First-principles data

Within rev-vdW-DF2, CCHC(O)O(ads) on Pt(111) is found to have a shortest C–Pt bond length between adsorbate and surface of 1.97 Å, a shortest O–Pt bond length between adsorbate and surface of 2.04 Å, a longest C-C bond length in the adsorbate of 1.52 Å, an adsorbate C–H bond length of 1.09 Å and a max. C-O bond length (adsorbate) of 1.32 Å.